Simulation summary

Compound & Symmetry & System & Method & Result \\
\hline
MnAgP & P-62m & keeping the MnNiP lattice & GGA-PBE & D(E) averaged from about 0.2 eV below to about 0.2 eV above EF 0.584 states/eV per atom; spin polarization near EF -52.55 %; largest local magnetic moment (spin contribution) 1.460 μB \\
YPtGa & P-62m & - & LAK & D(E) averaged from about 0.2 eV below to about 0.2 eV above EF 0.649 states/eV per atom \\
TiZrCrN3 & I4mm & - & GGA-PBE & D(E) averaged from about 0.2 eV below to about 0.2 eV above EF 0.399 states/eV per atom; spin polarization near EF 0.13 % \\
TlSbPBr & R3m & +1.6% biaxial strain in the (0001) plane & GGA-PBEsol & D(E) averaged from about 0.2 eV below to about 0.2 eV above EF 0.113 states/eV per atom; elastic strain energy 1.942 meV per atom; average of the two in-plane principal stresses (tension taken as positive) 0.724 GPa \\
TaWGe & P3m1 & - & PW91 & D(E) averaged from about 0.2 eV below to about 0.2 eV above EF 0.568 states/eV per atom; Fermi velocity averaged over the Fermi surface 4.550 10⁵ m/s \\
ordered Si0.5Ge0.5 & P63/mmc & - & AM05 & D(E) averaged from about 0.2 eV below to about 0.2 eV above EF 0.357 states/eV per atom; energy relative to the Cm phase 261.0 meV per atom \\
Zn2PBr & P-6m2 & - & WC & D(E) averaged from about 0.2 eV below to about 0.2 eV above EF 0.155 states/eV per atom; Fermi velocity averaged over the Fermi surface 3.416 10⁵ m/s \\
PbSi3C2Ge2 & P3m1 & external pressure of 6 GPa & DFT-LDA & D(E) averaged from about 0.2 eV below to about 0.2 eV above EF 0.183 states/eV per atom \\